Calculated properties

## non-crystalline Ga-Zn oxide of metal composition Ga:Zn = 1:1, Ga atom (with a share of the trapped electrons; neighbours O at 1.84, 1.85 and 1.98 Å; nearest metal Ga at 2.51 Å; 1.45 Å from the defect) at an O vacancy (charge 0; the missing O was bonded to 2 Ga and 2 Zn; nearest metals Ga at 1.4 Å, Ga at 1.6 Å, Zn at 2.3 Å, Zn at 2.8 Å and Zn at 2.9 Å)
DFT (r2SCAN) results
remark: such values missed their lab check; a learned potential made the glass
⁷¹Ga quadrupolar coupling constant C_Q: 19.7 MHz
EFG asymmetry parameter η: 0.55

## non-crystalline SiO2 with 4.1 surface OH groups per square nanometer, reaction O-H* + MoO2Br2 → O-MoO2Br* + HBr at a full inhibitor layer of acetic acid (bound by AcOH + OH* → C2H3O2* + H2O; 3.4 per nm²), less one molecule per cell,, 1.45 nm² supercell
r2SCAN+rVV10 results
remark: one patch of a glass that a learned potential made; the slab has a lower form
reacting H···Br separation at the transition state: 1.57 Å
reacting Mo···O separation at the transition state: 2.03 Å
reacting O···H separation at the transition state: 1.37 Å
reacting Mo···Br separation at the transition state: 2.96 Å

## gaseous ReH4, name: rhenium tetrahydride
ωB97M-V//ωB97X-D3(BJ) results
electronic energy of the S = 3/2 state relative to the S = 1/2 state: 0.21 eV

## sphalerite zinc telluride, indium atom occupying a zinc lattice site
hybrid DFT (HSE06) results
remark: this method missed its lab check
maximum stable charge state: 1 e
lowest value of q among the stable charge states: -1 e

## t-ZrO2 (110) slab in vacuum (P42/nmc, 6 cation layers), indices based on a 3.6 × 3.6 × 5.2 Å unit cell, +1.5% in-plane biaxial strain, no adsorbates, symmetry imposed
r2SCAN+rVV10 results
remark: not checked against measurements; keeps its phase only while its symmetry is held
mean metal–ligand bond distance ⟨d⟩ in metal layer 1 numbered from the surface and averaged over the two faces: 2.100 Å
mean metal–ligand bond distance ⟨d⟩ in metal layer 2 numbered from the surface and averaged over the two faces: 2.160 Å
mean metal–ligand bond distance ⟨d⟩ in metal layer 3 numbered from the surface and averaged over the two faces: 2.152 Å

## polar orthorhombic (Pca21) HfO2 with La on 12.5% of the cation sites and Ta on 12.5% of the cation sites, stress-free, one quasi-random Hf24La4Ta4O64 cell, uniform polarization reversal through the tetragonal structure
r2SCAN+rVV10 results
remark: the polar phase is strongly distorted; the tetragonal structure is no minimum here, so the path may pass by others
volume per cation site (TS): 35.02 Å3
calculated band gap Eg (at the transition state): 4.18 eV

## AlSb [F-43m], interstitial Fe, with the pure elements as reservoirs
rev-vdW-DF2 with HSE06 band edges results
remark: a lower state may be missing; not checked against measurements
defect formation enthalpy with the Fermi energy at midgap: 2.17 eV
most stable charge state with the Fermi level at midgap: 0.00 e

## an O vacancy near the interface of Si4O5N2 on Si(001), 2.7 Å into the amorphous Si4O5N2 from interface 2, at a site bonded to 2 Si, Fermi level at the VBM of Si, against O2 molecules
DFT (r2SCAN) results
remark: one site in one model; not checked against measurements
E_form(q = +1): 6.77 eV
E_form(q = 0): 5.99 eV

## adsorbed Ir(CH2CHCH2) on Ir(111)
rev-vdW-DF2 results
shortest bond from adsorbate Ir to surface Ir: 2.43 Å
largest Ir-C bond length inside the adsorbate: 2.15 Å
internal C-H bond length of the adsorbate: 1.09 Å
C–C bond length in the adsorbate: 1.43 Å

## single Sb impurity in porous organosilicate glass (SiCOH) with methyl groups numbering two-thirds of the Si atoms, charge state +1, EF at midgap, averaged over the lowest-energy site of each cell
r2SCAN+rVV10 on r2SCAN geometries results
remark: not checked against measurements; the glass is a bond-switching model
solution energy with respect to elemental bulk Sb: 2.82 eV
solution energy (atomic Sb reference): 0.03 eV

## wurtzite polymorph of GaN, stress-free, single domain
DFT (r2SCAN) results
remark: not checked against measurements
d33: 2.4 pm/V
d31: -1.3 pm/V
d15: -2.9 pm/V
film piezoelectric modulus d33,f under substrate clamping, along c: 1.82 pm/V

## SnS-type SnTe monolayer, under +4% uniaxial strain along the armchair direction, zigzag lattice constant fixed, relaxed from a polar initial structure
DFT (LDA) results
remark: not checked against measurements
a_armchair: 4.613 Å
unit-cell length along the zig-zag direction: 4.436 Å
height difference h between the uppermost and lowermost atomic planes: 3.05 Å
armchair component of the polar cation displacement: 0.194 Å
in-plane P_2D: 205 pC/m
effective charge per metal atom averaged over the polar displacement: 6.7 e

## H2 on the bare (111) surface of bixbyite Y2O3, molecularly adsorbed at 0.52 per nm²
r2SCAN+rVV10 results
shortest interfacial H-Y bond, adsorbate H to substrate Y: 2.60 Å
maximum change in H–H bond length upon adsorption: 0.013 Å

## GaAs [F-43m], ordered alloy with C on 1 of 8 Ga sites, neutral Ga7CAs8 cell of symmetry F-43m, in tension along [111], other stresses relaxed
DFT (r2SCAN) results
remark: the structure may change to another form before the highest stress; run without spin, though a magnetic state lies lower at the highest stress
dilatation at 22.5% applied strain in tension: 18.2 %

## acetylacetone (enol) adsorbed on Si0.5Ge0.5(100)-(2×1), with one H on each dimer atom, coverage 0.82 per nm², reacted: C5H9O2 (with H from the surface, on Si), 1 O-H bond opened and 1 O-H bond formed
HSE06-D3//r2SCAN+rVV10 results
remark: not checked against measurements; one random arrangement of the alloy; other products may be lower
reactive adsorption energy from the gas (negative if exothermic): -1.33 eV

## diamond C(111):H surface (one H per top-layer C), band of the C-H stretch of CH bonded to three C (one mode per cell) at the reacting site before the step C-H* + HfCl4 → C-HfCl3* + HCl, cell area 0.9 nm²
DFT-PBEsol results
remark: not checked against measurements
IR band intensity per simulation cell (electric field along the surface normal): 13 km/mol

## H interstitial in an amorphous In-Ga mixed oxide (In:Ga = 1:5 by moles of metal), hydroxyl form, q = -1, O bound to Ga/In at 1.86/2.11 Å, next-closest O to H 2.83 Å away
DFT (r2SCAN) results
remark: a learned potential made the glass; this method's wavenumbers just missed their lab check
calculated harmonic O-H stretch frequency: 2965 cm-1
bond length d(O-H): 1.001 Å
Bader atomic charge of H: 0.52 e

## perovskite-phase SrTiO3, (110) film clamped to the lattice of SrVO3, space group Imm2
r2SCAN+rVV10 results
remark: not checked against measurements
ΔE_strain relative to the unstrained structure: 52.9 meV per formula unit
½(σ11 + σ22) in the film plane (positive when tensile): -7.7 GPa
in-plane biaxial strain (tensile positive): -2.03 %

## monoclinic hafnium dioxide [P2_1/c, #14], hafnium vacancy defect, total spin moment of 1 μB in the +1 charge state and 0 μB in the 0 charge state
hybrid DFT (HSE06) results
remark: the same atoms are lower as another defect
(+/0) charge transition level above the VBM: 0.77 eV
donor ionization energy (+/0): 4.95 eV

## the gas-phase reaction ReO3I → ReO3 + I
a collision-limit estimate on PBE0-D3(BJ) results
remark: not checked against measurements
log10(k∞,max/s⁻¹) at 200 °C: -14.4
log10(k∞,max/s⁻¹) at 300 °C: -9.0
log10(k∞,max/s⁻¹) at 400 °C: -5.2

## regular Zn-O bond near the a-HfO2/a-InGaZn4O7 interface, 0.2 Å into the amorphous HfO2 from interface 1, total charge 0, reaction: among the atoms of Zn-O + HF, a step that breaks Zn-O, Zn-O, Hf-O, Hf-F, Hf-O, Hf-O, Hf-F, Hf-O and O-H and forms Ga-O, Hf-O, Hf-O, Hf-O, Hf-F, Hf-F and O-H
HISS results
remark: one path at one site in one model; not checked against measurements
relative energy of the initial state (zero: separated neutral site and HF gas molecule): -1.09 eV
formation energy of the final state from the neutral site and gas-phase HF: -0.83 eV

## rock-salt magnesia, yttrium atom occupying a magnesium lattice site, q = +1
DFT-PBEsol results
on-site IFC of Y (isotropic): 22.7 eV/Å²

## gas-phase dissociative electron attachment e⁻ + AlMe2(NEtMe) → AlMe(NEtMe) + CH3⁻
B2GP-PLYP-D3(BJ)//ωB97X-D3(BJ) results
remark: not checked against measurements
thermodynamic threshold (T = 0 K): 3.54 eV

## gaseous AlCl(NCO), name: chloro(isocyanato)aluminium
binary-encounter-Bethe (BEB) theory on Hartree-Fock orbitals with an ωB97M-V threshold results
remark: not checked against measurements
kiz (Maxwellian, Te = 2 eV): 2.9e-16 m³/s
kiz (Maxwellian, Te = 3 eV): 2.1e-15 m³/s
kiz (Maxwellian, Te = 5 eV): 1.3e-14 m³/s
kiz (Maxwellian, Te = 10 eV): 6.6e-14 m³/s